We ran HSE06 on cadmium replacing gallium (site 4 of 4) in ordered GaP0.875As0.125 [Fmm2] (1 in 24) (remark: doubtful) and found that its substitutional energy is 1.87 eV. When zirconium replacing titanium in TiCu2 [P6/mmm] (1 in 9) is calculated with PBEsol, the substitutional energy is 0.06 eV. We ran LDA on Sn substituting for S (site 8 of 8) in ZnS [P3m1] (1 in 24) (remark: doubtful: it includes the strain energy of another functional's geometry) and found that its substitutional energy is 4.71 eV. When chlorine replacing sulfur in Y6PtTe3S2 [C2/m] (1 in 8) is calculated with PET-OMAD-S (machine-learned potential), the substitutional energy is 1.25 eV. We ran r2SCAN on gallium replacing boron (site 4 of 4) in W3CrB4 [P1] (1 in 16) and found that its substitutional energy is 2.60 eV. When fluorine replacing oxygen (5-fold site) in La2Cu2O5 [Cm] (1 in 20) is calculated with PBEsol, the substitutional energy is -1.50 eV. We ran r2SCAN on sulfur replacing arsenic in ordered In0.75Al0.25As [I-42m] (1 in 16) and found that its substitutional energy is 0.17 eV. When arsenic replacing nitrogen (site 2 of 4) in ordered Ga1.25Al0.75NP [R3m] (1 in 12) is calculated with PET-OMat-S+D3(BJ) (machine-learned potential), the substitutional energy is 0.48 eV. When Ir substituting for Al in L12 TiAl3 [Pm-3m] (1 in 24) is calculated with r2SCAN, the substitutional energy is -2.27 eV. We ran mBEEF on cobalt replacing iron (next to 8 Fe) in Fe3Ir [Fm-3m] (1 in 24) (remark: doubtful: it includes the strain energy of another functional's geometry) and found that its substitutional energy is -0.35 eV. We ran r2SCAN on silicon replacing nickel in D011 NiAl3 (1 in 8) (remark: doubtful) and found that its substitutional energy is 2.59 eV. When bromine replacing sulfur (site 2 of 2) in Y6As2PS3 [P-1] (1 in 9) is calculated with LDA (remark: doubtful: it includes the strain energy of another functional's geometry), the substitutional energy is 1.75 eV. When sulfur replacing oxygen (next to 2 Ta) in NaBa3Ta2O9 [P-3m1] (1 in 18) is calculated with SevenNet-l3i5 (machine-learned potential), the substitutional energy is 2.44 eV. We ran rev-vdW-DF2 on indium replacing tin (site 2 of 4) in TaSn4S6Se4 [P3m1] (1 in 12) (remark: doubtful: it includes the strain energy of another functional's geometry) and found that its substitutional energy is 0.25 eV. When iron replacing nickel in Y2NiGe3 [P6/mmm] (1 in 4) is calculated with HSE06, the substitutional energy is 1.57 eV. We ran PBEsol on oxygen replacing nitrogen in CaSnN2 [I-42d] (1 in 16) and found that its substitutional energy is -2.13 eV.